| crystal | symmetry | system | theory | lowest ω_opt(Γ) (< 0 if imaginary) [cm⁻¹] |
|---|---|---|---|---|
| Cr2Se2ClI | Pmm2, No. 25 | - | rev-vdW-DF2 | 53.25 |
| Ag9Cu | C2/m, No. 12 | - | PET-OMat-S (machine-learned potential) | 50.96 |
| Cu5Zn4Tl | P4/mmm, No. 123 | - | GGA-PBEsol | 45.46 |
| Lu4Pd5In | P4/mmm | - | SevenNet-l3i5 (machine-learned potential) | 25.38 |
| CsSrH3 | Pm-3m | +1% uniaxial strain along [001] | r²SCAN | 66.93 |
| CFN | I4mm, No. 107 | pressurized to 4 GPa | HSE06+D3 | 201.1 |
| hexagonal diamond Si | P63/mmc | - | LDA | 92.28 |
| NbCo4Pt | F-43m | - | GGA-PBEsol | 81.64 |
| Sr2Si3O8 | C2/m, No. 12 | - | MACE-MPA-0 (machine-learned potential) | -105.6 |
| Hg2PoTe | P4/mmm, No. 123 | - | r²SCAN | 21.01 |
| PbN3Cl | P21/m, No. 11 | - | PET-OMAD-S (machine-learned potential) | 28.99 |
| C8H7BrSe2 | P-1 | - | r2SCAN+D3(BJ)-ATM | 20.44 |
| Be2Zn5S7 | R3m, No. 160 | - | PET-OMAD-S (machine-learned potential) | 40.47 |
| LuRhH6 | R-3m | - | GGA-PBEsol | 61.81 |
| RbKZnSe | F-43m, No. 216 | - | AM05 | 37.49 |
| Sr2Ag4Si3 | I-4m2, No. 119 | - | PET-OMat-S (machine-learned potential) | 55.67 |
| Zn2GeO4 | R-3, No. 148 | -1% [0001] uniaxial strain | rigid-ion Morse (force field) | 70.47 |
| Ru7Co | P-6m2, No. 187 | - | MACE-MPA-0 (machine-learned potential) | 66.59 |
| W8Re | I4/mmm, No. 139 | - | GGA-PBEsol | 117.9 |
| Ti2Mn2VFeAl2 | P-4m2, No. 115 | - | PET-OMat-S (machine-learned potential) | 127.0 |
| Ti2MoPd | P4/mmm, No. 123 | - | HSE | 94.53 |
| Ca2TiO3F2 | P4/nmm, No. 129 | - | SevenNet-l3i5 (machine-learned potential) | -42.97 |
| Al2SnTe | I-42d | - | GGA-PBEsol | 52.88 |
| HfAl8 | I4/mmm, No. 139 | - | PET-OMat-S (machine-learned potential) | 100.2 |